Calculated properties

r2SCAN meta-GGA run on C in Fd-3m, interstitial Zn finished: distance from the Zn atom to its nearest neighbour, C (charge 0) = 1.70 Å, distance from the Zn atom to its nearest neighbour, C (charge -1) = 1.74 Å, distance from the Zn atom to its nearest neighbour, C (charge -2) = 1.75 Å